According to r²SCAN, a (101)-oriented Zr2Cu2Si2AsP surface (space group P4mm, no. 99) (top layer As, then CuSi) has an E_vac − EF of 5.01 eV.
According to r²SCAN, a (001)-oriented Cu3MnS4 surface (space group I-42m, no. 121) (top layer a half layer of Cu, then 2 S) has an E_vac − EF of 5.98 eV.
According to r²SCAN, the (111) surface of Y3Pd5 (space group Cmcm) (ending in Y over Y and 2 Pd) has an E_vac − EF of 3.53 eV.
According to r²SCAN, a (101)-oriented CaCu4Al8 surface (space group I4/mmm, no. 139) (top layer Al, then Cu2Al2) has an E_vac − EF of 4.40 eV.
At the r²SCAN level, a (001)-oriented MnFe5Al6 surface (space group Cmmm, no. 65) (top layer 3 Al, then 3 Fe) shows an E_vac − EF of 4.53 eV.
According to r²SCAN, a (100)-oriented full-Heusler LiRhGa2 surface (top layer a half layer of Ga, then LiRh) has an E_vac − EF of 3.58 eV.
At the r²SCAN level, the (02-3) surface of Ge7Si25 (space group P1) (ending in Ge5Si11 over Ge2Si14) shows an E_vac − EF of 4.80 eV.
At the r²SCAN level, a (011)-oriented ZrCu surface (space group P21/m, no. 11) (top layer Cu, then Zr) shows an E_vac − EF of 4.45 eV.
According to r²SCAN, a (111)-oriented Mn2FeGe surface (space group F-43m, no. 216) (top layer a half layer of Mn, then Ge) has an E_vac − EF of 4.06 eV.
According to r²SCAN, a (100)-oriented Np surface (space group Pnma, no. 62) (top layer a half layer of Np, then Np and Np) has an E_vac − EF of 3.25 eV.
According to r2SCAN+rVV10, a (0001)-oriented La3ZrSb5 surface (space group P63/mcm, no. 193) (top layer Sb (out of ZrSb2), then La3Sb3) has an E_vac − EF of 4.08 eV.
According to r²SCAN, the (10-11) surface of MnCu4In (space group P63mc) (ending in Mn over 2 Cu) has an E_vac − EF of 4.14 eV.
According to r²SCAN, a (100)-oriented Pd5HgSe surface (space group P4/mmm, no. 123) (top layer a half layer of Pd2Hg, then Pd3Se) has an E_vac − EF of 4.69 eV.
According to r²SCAN, a (10-11)-oriented Sc3ZrAl8 surface (space group R3m, no. 160) (top layer a half layer of Al, then Sc, 3 Al, Sc, Al and Zr) has an E_vac − EF of 3.93 eV.
According to r²SCAN, the (100) surface of Hf2Si (space group I4/mcm) (ending in Hf over Si) has an E_vac − EF of 2.91 eV.
At the r²SCAN level, a (10-11)-oriented Ca2RhAl3 surface (space group P63/mmc, no. 194) (top layer a half layer of Rh, then 2 Al) shows an E_vac − EF of 3.42 eV.
At the r²SCAN level, a (101)-oriented YPd2GeSi surface (space group I4mm, no. 107) (top layer Y, then Pd) shows an E_vac − EF of 2.62 eV.
At the r²SCAN level, a (111)-oriented Cr3Si-type Mo3Pt surface (top layer Pt, then 3 Mo) shows an E_vac − EF of 4.39 eV.
According to r²SCAN, a (10-11)-oriented Ni2FePdO6 surface (space group R3, no. 146) (top layer Ni, then O) has an E_vac − EF of 4.74 eV.
At the r²SCAN level, the (100) surface of Ta3Al2C (space group P4132) (ending in TaC over Al) shows an E_vac − EF of 4.22 eV.
According to r²SCAN, a (110)-oriented C15 HfW2 surface (top layer W, then HfW) has an E_vac − EF of 3.64 eV.
At the r²SCAN level, the (110) surface of L12 TiAl3 (space group Pm-3m) (ending in half a plane of TiAl over 2 Al) shows an E_vac − EF of 4.20 eV.
At the r²SCAN level, the (110) surface of YAu (space group Cmcm) (ending in Y over Au) shows an E_vac − EF of 2.65 eV.
According to r²SCAN, a (100)-oriented Co21Ge2B6 surface (space group Fm-3m, no. 225) (top layer 2 Ge, then B) has an E_vac − EF of 4.73 eV.